compound & space group & system & theory & remark & result \\
\hline
interstitial B in the subsurface of Al/Sc-terminated Al3Sc(111) & - & 1.1 B atoms/nm², lowest-energy site 2.15–4.3 Å below the surface & r2SCAN+rVV10 on rescaled rev-vdW-DF2 geometries & the same calculation in rev-vdW-DF2 missed its lab check on pure metals; a host atom moved far off its site & E_abs = E(host + B) − E(host) − [E(BH3, gas) − 3/2 E(H2, gas)] 0.09 eV; E − E(B on surface) 0.53 eV \\
Si(100)-(2×1):H with one H per dimer atom & - & reaction Mo(C6H6)2 → Mo(C6H6)* + C6H6, surface cell area 1.18 nm², p = 10 Pa & transition-state theory on r2SCAN+rVV10 & this method missed its lab check on sticking probabilities; a lower path may exist; a structure isn't fully relaxed; other bonds change too; the saddle covers only part of the step & base-10 logarithm of the reactive sticking coefficient, 250 °C -14.1 \\
Pd3Pb2Se2 & R-3m, rhombohedral & r2SCAN-relaxed structure & DFT-HSE06 & - & (ρ₀λ)_a, constant mean free path 45.2 ×10⁻¹⁶ Ω m²; product of bulk resistivity and electron mean free path for current along c, with constant mean free path 51.4 ×10⁻¹⁶ Ω m²; resistivity scaling figure of merit ρλ (constant-λ approximation, from orientation-averaged σ) 47.1 ×10⁻¹⁶ Ω m² \\
non-crystalline In2O3 & - & O atom (neighbours In at 1.99 Å (which has 5 O), In at 2.06 Å (6 O), In at 2.11 Å (6 O)), quenched, defect-free, sample ID 3 & HSE06 ΔSCF on r2SCAN geometries & not checked against measurements; a learned potential made the glass & core-electron binding energy shift ΔCEBE of O 1s from the O mean in the defect-free film -0.41 eV \\
bare monoclinic WO3(001) & - & ordered monolayer of the thiol C11H24OS (R-SH → RS* + H*, R = 11-hydroxyundecyl, H* on a surface anion) & rev-vdW-DF2 & not checked against measurements; a small difference, which magnifies errors; at one density or more, protons moved, so the layer isn't quite the equation's product & incremental reaction energy per added molecule (1.84 → 3.69 nm⁻², negative if exothermic) -2.1 eV \\
W_Ga near the a-Al2O3/a-InGaZnO4 interface & - & 0.5 Å deep in a-InGaZnO4, measured from interface 1 & TASK & one site in one model; one charge is only metastable; the glass itself may hold the carrier; includes a wider rearrangement of the stack; the same calculation in HSE06 missed its lab check & defect level (+3/+2) above E_V of a-InGaZnO4 3.14 eV \\
beta-Si3N4 & - & vanadium substitutional on Si, net spin moment: 1 μB for charge 0, 2 μB for charge -1 & DFT-HSE06 & - & (0/−) charge transition level above the VBM 2.70 eV; (0/−) charge transition level below the CBM 3.07 eV \\
vacancy-compensated Y-doped Pca2₁ Hf0.25Zr0.75O2, Y on 12.5% of cation sites and vacancies on 3.12% of O sites & - & zero stress, single Zr21Hf7Y4O62 SQS, single domain, axis 1 ∥ long axis, axis 3 ∥ P (fluorite reference) & DFT (LDA) & not checked against measurements; a more distorted form of the stress-free polar phase is lower & C44 57 GPa; C55 63 GPa; C66 99 GPa \\
CH3CH(CH3)OH* dissociation to CH3C(CH3)OH* + H* on F/Ir(111) with 11.6 F atoms/nm² & - & in-plane cell area 1.03 nm² & harmonic transition-state theory on optB88-vdW//rev-vdW-DF2 & the same calculation in rev-vdW-DF2 missed its lab check on clean surfaces' barriers; the barrier may be too low, as DFT didn't follow the whole path; may be too fast, as any rise to the separated fragments isn't counted & log10 of the forward rate constant in s⁻¹ at 200 °C 8.0; log10 of the forward rate constant in s⁻¹ at 300 °C 8.9; log10 of the forward rate constant in s⁻¹ at 400 °C 9.5 \\
near-interfacial V_O in model 2 of an amorphous SiO2/InGaZnO4 bilayer, both layers amorphous & - & 0.5 Å deep in a-InGaZnO4, measured from interface 2 & DFT-r2SCAN & one site in one model; one charge is only metastable; the glass itself may hold the carrier; the defect moves or rebonds away from this site; a lower structure may be missing; the same calculation in HSE06 missed its lab check & defect level (+2/0) above E_V of a-InGaZnO4 2.31 eV \\
reaction HfCl⁺(g) → Hf(g) + Cl⁺(g) & - & - & ωB97M-V//ωB97X-D3(BJ) & not checked against measurements; includes a large, rough spin-orbit shift; spin-contaminated; an atom's spin-orbit lowering may be too small & dissociation energy D_0 11.08 eV \\
gas-phase reaction WCl5 + Si(OCH3)(OSiH3)3 → W(CH3O)Cl4 + SiCl(OSiH3)3 & - & second reactant: a molecular model of a methoxy group; surface modeled: silica & ωB97X-D3(BJ) & - & reacting W-Cl bond length in reactant 1 2.30 Å; W-Cl Mayer BO (reacting bond, reactant 1) 1.10; q_Hirshfeld(W) in the first reactant 0.51 e; reacting Si-O bond distance in reactant 2 1.62 Å; Mayer bond order of the second reactant's reacting silicon–oxygen bond 1.24; Si Hirshfeld charge (reaction site, second reactant) 0.6 e \\
gaseous Au(PH3) & - & name: (phosphine)gold & ωB97X-D3(BJ) & - & zero-point energy correction 0.714 eV; lowest harmonic wavenumber ν̃_min 252 1/cm; maximum harmonic vibrational wavenumber 2498 1/cm \\
YAuSn & P63mc & r2SCAN structure & LAK + Boltzmann transport with a constant mean free path & the same calculation in r2SCAN missed its lab check; the mean Hall coefficient's sign depends on the scattering that is assumed & ordinary R_H at 295 K (H ∥ a, low-field limit, negative if electron-like) -71.8 ×10⁻¹⁰ m³/C; ordinary Hall coefficient R_0 in the low-field limit (T = 295 K, H ∥ c, negative for electrons) 43.7 ×10⁻¹⁰ m³/C; direction-averaged ordinary low-field Hall coefficient R_H at 295 K (negative for electrons) -33.3 ×10⁻¹⁰ m³/C \\
4H polytype of SiC (P6₃mc) with indium substituted for 6.25% of its carbon atoms (3.0×10²¹ dopants per cm³) & - & neutral dopant in a periodic supercell, hexagonal site with 4 Si neighbors, undoped r2SCAN lattice parameters, 3m site symmetry, without SOC & HSE06 on r2SCAN geometries & not checked against measurements; another form is close in energy, and other methods may prefer it & valence-band shift ΔE_v relative to the undoped crystal, aligned at the host cores -0.317 eV; VBM spectral weight 71 %; VBM weight on In 0.3 %; VBM exchange splitting ΔE_ex (minority − majority) 0.009 eV \\
a-InGaZnO4 at a low density of 5.24 g/cm³ & - & Ga atom (bonded to 4 O at 1.81 to 1.87 Å), quenched, defect-free, sample ID 6 & r2SCAN with semicore states & such values missed their lab check; a learned potential made the glass & NQCC C_Q for Ga-71 -13.6 MHz \\
short-circuited metal-insulator-metal stack (metal: Ta(110), insulator: wurtzite AlN(0001)) & - & 8 cation planes thick, bcc Ta strained to fit the film, abrupt single-domain model, at the interface that the polarization points away from & r2SCAN+rVV10 & not checked against measurements & 2D density of N(film)···Ta(electrode) close contacts 18.0 per nm²; shortest distance from a film nitrogen atom to an electrode tantalum atom 2.08 Å; average contact length d_avg from nitrogen in the film to tantalum in the electrode 2.35 Å; 2D density of Al(film)···Ta(electrode) close contacts 34.5 per nm²; shortest distance from a film aluminum atom to an electrode tantalum atom 2.84 Å; average contact length d_avg from aluminum in the film to tantalum in the electrode 3.16 Å \\
Ru & Fm-3m, cubic & slip by 1/6[11-2] on (111), 2% biaxial tensile strain in the plane & RPBE on r2SCAN geometries & not checked against measurements & unstable stacking energy, atoms relaxed only perpendicular to the fault plane 451 mJ/m²; generalized stacking fault energy (GSFE) at the end of the slip path, relaxed only normal to the fault plane -654 mJ/m² \\
the reaction Rh(EtCp)(cod)* + H* → Rh(cod)* + EtCpH* on Rh(211) & - & EtCpH: 1-ethylcyclopentadiene, cod: 1,5-cyclooctadiene & harmonic transition-state theory on r2SCAN+rVV10//rev-vdW-DF2 & the same calculation in rev-vdW-DF2 missed its lab check on barriers; the barrier may be far too high, as the path may not begin at the reactant's lowest pose; only an estimate, as no saddle converged; the slab's lower magnetic state isn't used & log10 of the site-normalized forward rate constant in s⁻¹ at unit coverages, 200 °C -1.2; log10 of the site-normalized forward rate constant in s⁻¹ at unit coverages, 300 °C 1.6; log10 of the site-normalized forward rate constant in s⁻¹ at unit coverages, 400 °C 3.6; log10 k_b (s⁻¹ per site, unit coverages) at 300 °C -9.4 \\
amorphous oxide with a metal composition of In:Ga:Zn = 4:2:3 & - & O atom (neighbours In at 2.10 Å (which has 6 O), In at 2.11 Å (6 O), In at 2.17 Å (6 O), Zn at 2.34 Å (5 O)), quenched structure 2, no defects, broadening of 1 eV, energy axis shifted so the ZnO peak matches experiment & r2SCAN with a full core hole & not checked against measurements; a learned potential made the glass & O K-edge absorption cross section at the 1st of 2 peaks 0.98 Mb; absolute height of the 2nd of 2 peaks in the oxygen K-edge absorption spectrum 0.89 Mb \\
dissociation of adsorbed SiCl2 into adsorbed SiCl and Cl on Si/Ti-terminated C54 TiSi2(131) (a < b < c setting) & - & - & harmonic transition-state theory on optB88-vdW//rev-vdW-DF2 & the same calculation in rev-vdW-DF2 missed its lab check on barriers & log10 of the forward rate constant in s⁻¹ at 200 °C 12.3; log10 of the forward rate constant in s⁻¹ at 300 °C 12.3; log10 of the forward rate constant in s⁻¹ at 400 °C 12.4; log10 k_b (s⁻¹ per site, unit coverages) at 300 °C 9.3; common logarithm of the reaction probability per molecule striking the surface from the gas at 300 °C 0.0 \\
freestanding (10-10)-oriented film of wurtzite AlN (P63mc, 6 cation layers thick) & - & 2×1 supercell, 3 HF adsorbed on each surface per 31 Å² cell & r2SCAN+rVV10 & not checked against measurements; some molecules are loosely bound and turn easily; sensitive to the arrangement of H & absolute difference in E_vac between the top and bottom surfaces 0.00 eV; Δ(E_vac − E_VBM) relative to the bare film (bulk VBM, mean of the two faces) 2.26 eV \\
gaseous SiClBr2I & - & name: dibromochloroiodosilane & ωB97M-V without VV10//ωB97X-D3(BJ) & not checked against measurements & static electronic polarizability (α_xx + α_yy + α_zz)/3 16.9 Å^3 \\
second transition state in the aqueous cleavage of the Si-N bond of SiF-NH at a corner of the cage Si4(NH)6, whose other corners bear H (a cluster model of silicon nitride) by HF with H3O⁺ & - & 3 further explicit waters, etchant at 1 mol/L, its parts already together, associative path; at this point: Si-N breaks & ωB97M-V/SMD//B3LYP-D4 & - & Si-N Wiberg bond order (bond to the leaving group) 0.23; IAO net charge q(Si) of the central atom 1.91 e; intrinsic atomic orbital (IAO) charge of the departing nitrogen -0.98 e \\